Computed values

Compound	Space group	observed	Functional	Calculated bandgap [eV]
Pb3O4	Pbam, No. 55	Pb3O4 (P42/mbc): band gap = 2.1 eV (diffuse reflectance spectroscopy)	G0W0 with spin-orbit coupling	2.10
Ni6O7	P-1, No. 2	-	r2SCAN	0.17
Ca3NiGe3	C2/m, No. 12	-	r2SCAN	0.00
H5IO6	P21/c, No. 14	-	HSE06	4.68
Sr6HfO8	Fm-3m	-	evGW0	6.10
Hg2Cd2TeSe3	C2	-	G0W0 with spin-orbit coupling	0.44
La2MgNiO6	R-3, No. 148	-	r2SCAN+U	1.65
Ba3PbF8	I4/mmm	-	r2SCAN	5.93